First-principles data

Crystal	Case	Theory	Remark	Interatomic distance in the O–O bond [Å]	ω_max of the defect (harmonic, host fixed) [cm-1]	Average net Bader charge on that O [e]
interstitially incorporated O₂ molecule in amorphous indium-zinc oxide (In:Zn molar ratio of 2:1)	charge -1, as a superoxide ion, with O bonded to In at 2.36 Å, Zn at 2.41 Å, and O bonded to Zn at 2.30 Å, In at 2.35 Å, Zn at 2.48 Å	r2SCAN meta-GGA	a learned potential made the glass	1.337	1080	-0.43
an interstitial O2 molecule in amorphous InGaZnO4	charge 0, as a triplet O2 molecule, with O bonded to no metal, and O bonded to no metal	r2SCAN meta-GGA	a learned potential made the glass	1.224	1441	-0.10
+2 charge state of a peroxide created by self-trapping of holes in a-In-Zn-O (In-to-Zn ratio of 5 to 1)	charge +2, as a peroxide ion, with O bonded to Zn at 1.97 Å, In at 2.21 Å, In at 2.54 Å, and O bonded to In at 2.13 Å, In at 2.18 Å	r2SCAN meta-GGA	a learned potential made the glass; the holes would rather be in the valence band	1.479	892	-0.71
interstitially incorporated O₂ molecule in amorphous gallium-zinc oxide (Ga:Zn molar ratio of 5:1)	charge 0, as a triplet O2 molecule, with O bonded to no metal, and O bonded to no metal	r2SCAN meta-GGA	a learned potential made the glass	1.209	1549	-0.06
O₂ molecule at an interstitial site in amorphous InGaZnO with an In:Ga:Zn ratio of 1:1:2	charge -2, as a peroxide ion, with O bonded to Zn at 2.00 Å, Ga at 2.01 Å, and O bonded to In at 2.28 Å, In at 2.48 Å	r2SCAN meta-GGA	a learned potential made the glass	1.487	848	-0.71
O interstitial in amorphous In-Ga-Zn-O (In:Ga:Zn = 2:1:1)	charge 0, as a peroxide ion, with O bonded to Ga at 2.09 Å, In at 2.29 Å, and O bonded to In at 2.18 Å, In at 2.19 Å	r2SCAN meta-GGA	a learned potential made the glass	1.494	847	-0.72
O₂ molecule at an interstitial site in amorphous InGaZnO with an In:Ga:Zn ratio of 1:3:2	charge -2, as a peroxide ion, with O bonded to Ga at 1.99 Å, Zn at 2.01 Å, Zn at 2.32 Å, and O bonded to Zn at 2.06 Å, Ga at 2.07 Å	r2SCAN meta-GGA	a learned potential made the glass	1.485	861	-0.72
O₂ molecule at an interstitial site in amorphous InGaZnO with an In:Ga:Zn ratio of 1:3:6	charge 0, as a triplet O2 molecule, with O bonded to no metal, and O bonded to no metal	r2SCAN meta-GGA	a learned potential made the glass	1.227	1427	-0.10
+2 charge state of the peroxide created when holes self-trap in amorphous 1:2:1 In-Ga-Zn oxide	charge +2, as a peroxide ion, with O bonded to Ga at 1.86 Å, In at 2.19 Å, and O bonded to Ga at 1.90 Å, In at 2.40 Å	r2SCAN meta-GGA	a learned potential made the glass	1.467	902	-0.69
an interstitial O2 molecule in amorphous Ga2O3	charge 0, as a triplet O2 molecule, with O bonded to no metal, and O bonded to no metal	r2SCAN meta-GGA	a learned potential made the glass	1.205	1571	-0.06
O interstitial in amorphous In-Ga-Zn-O (In:Ga:Zn = 1:1:4)	charge 0, as a peroxide ion, with O bonded to Zn at 2.09 Å, Zn at 2.48 Å, In at 2.58 Å, and O bonded to Zn at 2.07 Å, In at 2.20 Å, In at 2.23 Å	r2SCAN meta-GGA	a learned potential made the glass	1.489	814	-0.71
an interstitial O2 molecule in amorphous In-Ga-Zn oxide (In:Ga:Zn = 3:2:1)	charge -1, as a superoxide ion, with O bonded to In at 2.35 Å, and O bonded to In at 2.42 Å	r2SCAN meta-GGA	a learned potential made the glass	1.322	1191	-0.41
O interstitial in amorphous In-Ga-Zn-O (In:Ga:Zn = 2:3:1)	charge 0, as a peroxide ion, with O bonded to In at 2.13 Å, In at 2.19 Å, and O bonded to Ga at 2.00 Å, Zn at 2.01 Å	r2SCAN meta-GGA	a learned potential made the glass	1.468	919	-0.70
amorphous indium gallium oxide (In:Ga = 2:1 in atomic ratio) with interstitial oxygen	charge 0, as a peroxide ion, with O bonded to In at 2.12 Å, In at 2.19 Å, and O bonded to In at 2.22 Å, In at 2.25 Å, In at 2.35 Å	r2SCAN meta-GGA	a learned potential made the glass	1.466	933	-0.70
an interstitial O2 molecule in amorphous Ga-Zn oxide (Ga:Zn = 2:1)	charge -2, as a peroxide ion, with O bonded to Ga at 1.99 Å, Ga at 2.14 Å, Zn at 2.17 Å, and O bonded to Ga at 2.07 Å, Zn at 2.19 Å	r2SCAN meta-GGA	a learned potential made the glass	1.495	849	-0.73
O interstitial in amorphous In-Ga-Zn-O (In:Ga:Zn = 1:4:1)	charge 0, as a peroxide ion, with O bonded to Ga at 1.85 Å, and O bonded to Ga at 1.87 Å, Ga at 2.26 Å	r2SCAN meta-GGA	a learned potential made the glass	1.481	900	-0.70
an interstitial O2 molecule in amorphous In-Ga-Zn oxide (In:Ga:Zn = 3:1:2)	charge 0, as a triplet O2 molecule, with O bonded to Zn at 2.48 Å, and O bonded to In at 2.46 Å	r2SCAN meta-GGA	a learned potential made the glass	1.234	1354	-0.14
an interstitial O2 molecule in amorphous In-Zn oxide (In:Zn = 1:1)	charge -1, as a superoxide ion, with O bonded to In at 2.54 Å, In at 2.56 Å, and O bonded to In at 2.33 Å, In at 2.35 Å	r2SCAN meta-GGA	a learned potential made the glass	1.338	1116	-0.43